First-principles data

Crystal; Space group; Case; Method; Remark; Result
W5Si3; I4/mcm; W on Si's site, the 4a Si site; r2SCAN meta-GGA; -; "relaxation volume in a 192-site supercell 9.0 Å^3; separation between the defect atom and its nearest Si neighbour 2.51 angstrom; Bader charge on the W point-defect atom -0.13 e"
Si; -; nearest-neighbor Ga_Si–In_Si pair, ground-state structure at each charge state q; HSE06 hybrid DFT; the pair may not be bound; "relaxation volume in charge state -2 with the Fermi level at the valence band maximum 14.5 Å^3; charge-state -2 relaxation volume, Fermi level pinned to the conduction band edge 20.2 Å^3; dΔE_f/dε for (001) in-plane biaxial strain (positive in tension), q = -2, εF = 0 at the VBM -112 meV/%; dE_f/dε for uniaxial stress ∥ [110] (ε > 0 in tension, q = -2, EF = E_VBM, min. over orientations) -54 meV/%; max ∂E_form/∂ε for [110] uniaxial stress, tension positive, maximum taken over orientations, charge state q = -2, εF = VBM -50 meV/%"
monoclinic HfO2; #14; P_O, ground-state structure at each charge state q; r2SCAN meta-GGA; not checked against measurements; "relaxation volume in charge state -1 with the Fermi level at the valence band maximum 5.0 Å^3; charge-state -1 relaxation volume, Fermi level pinned to the conduction band edge 4.1 Å^3; dΔE_f/dε for (001) in-plane biaxial strain (positive in tension), q = -1, εF = 0 at the VBM -356 meV/%; slope of defect formation energy vs. tensile strain, uniaxial stress along [100], charge -1, Fermi level at the valence band edge -47 meV/%"
bixbyite In2O3; #206; V_In, ground-state structure at each charge state q; HSE06 hybrid DFT; not checked against measurements; V_rel (q = 0) 3.1 Å^3
Nb; Im-3m; Y on Nb's site; r2SCAN meta-GGA; -; "relaxation volume in a 216-site supercell 9.7 Å^3; separation between the defect atom and its nearest Nb neighbour 3.00 angstrom; Bader charge on the Y point-defect atom 1.14 e"
AlN; -; Ag_Al, ground-state structure at each charge state q; DD-r2SCAN; not checked against measurements; "relaxation volume in charge state -2 with the Fermi level at the valence band maximum 11.4 Å^3; charge-state -2 relaxation volume, Fermi level pinned to the conduction band edge -2.6 Å^3; dΔE_f/dε for (001) in-plane biaxial strain (positive in tension), q = -2, εF = 0 at the VBM -447 meV/%; slope of defect formation energy vs. tensile strain, uniaxial stress along [100], charge -2, Fermi level at the valence band edge -159 meV/%"
hexagonal Ti; #194; vacancy-trapped nitrogen, N in 6-fold Ti coordination; r2SCAN meta-GGA; rough, from a coarse k-mesh; relaxation volume -0.3 Å^3
β-Ga2O3; C2/m; interstitial O, in its lowest form at each charge; HSE06 hybrid DFT; not checked against measurements; "relaxation volume in charge state -2 with the Fermi level at the valence band maximum 9.8 Å^3; charge-state -2 relaxation volume, Fermi level pinned to the conduction band edge -5.0 Å^3; dΔE_f/dε for (001) in-plane biaxial strain (positive in tension), q = -2, εF = 0 at the VBM -89 meV/%; slope of defect formation energy vs. tensile strain, uniaxial stress along [100], charge -2, Fermi level at the valence band edge 102 meV/%"
4H-SiC; #186; Mo_i, ground-state structure at each charge state q; DD-r2SCAN; not checked against measurements; "V_rel (q = 0) 14.4 Å^3; strain derivative of the formation energy in charge state 0 under tensile biaxial strain in the (001) plane -538 meV/%; formation energy change per unit tensile strain under [100] uniaxial stress, defect charge 0 -214 meV/%"
Cu; -; W_Cu; DFT (PBEsol); this method missed its lab check; "relaxation volume 5.7 Å^3; strain derivative of the formation energy under tensile biaxial strain in the (111) plane -76 meV/%; ∂E_form/∂ε for [100] uniaxial loading with free lateral relaxation, tensile strain positive -10 meV/%"
Mo; -; substitutional vanadium atom; DFT (PBEsol); this method missed its lab check; "relaxation volume -2.4 Å^3; strain derivative of the formation energy under tensile biaxial strain in the (110) plane 46 meV/%; ∂E_form/∂ε for [100] uniaxial loading with free lateral relaxation, tensile strain positive 20 meV/%"
alpha-Al2O3; #167; nearest-neighbor F_O–N_O pair, ground-state structure at each charge state q; HSE06 hybrid DFT; not checked against measurements; "relaxation volume in charge state +1 with the Fermi level at the valence band maximum 4.0 Å^3; charge-state +1 relaxation volume, Fermi level pinned to the conduction band edge 12.2 Å^3"
Ge; -; nearest-neighbor B_Ge–O_i pair, ground-state structure at each charge state q; DD-r2SCAN; -; "relaxation volume in charge state -1 with the Fermi level at the valence band maximum -4.0 Å^3; charge-state -1 relaxation volume, Fermi level pinned to the conduction band edge -11.8 Å^3; lower bound over defect orientations of the formation energy change per unit tensile biaxial strain in the (001) plane, charge -1, Fermi level at VBM 13 meV/%; biaxial strain coefficient of the defect formation energy ((001) plane, tensile positive), highest value over all orientations, charge state -1, Fermi energy at the valence-band edge 29 meV/%; dE_f/dε for uniaxial stress ∥ [110] (ε > 0 in tension, q = -1, EF = E_VBM, min. over orientations) -42 meV/%; max ∂E_form/∂ε for [110] uniaxial stress, tension positive, maximum taken over orientations, charge state q = -1, εF = VBM 56 meV/%"
C-type Sc2O3; -; Al_Sc, ground-state structure at each charge state q; DD-r2SCAN; not checked against measurements; "relaxation volume in charge state +1 with the Fermi level at the valence band maximum -6.0 Å^3; charge-state +1 relaxation volume, Fermi level pinned to the conduction band edge -4.7 Å^3"
hcp Ru; P63/mmc; Si on Ru's site; RPBE; the same calculation in PBEsol missed its lab check; "relaxation volume -1.0 Å^3; strain derivative of the formation energy under tensile biaxial strain in the (001) plane 44 meV/%; ∂E_form/∂ε for [100] uniaxial loading with free lateral relaxation, tensile strain positive 16 meV/%"
rock-salt ZrN; -; O_N; r2SCAN meta-GGA; not checked against measurements; "relaxation volume 0.3 Å^3; strain derivative of the formation energy under tensile biaxial strain in the (001) plane -8 meV/%; ∂E_form/∂ε for [100] uniaxial loading with free lateral relaxation, tensile strain positive -3 meV/%"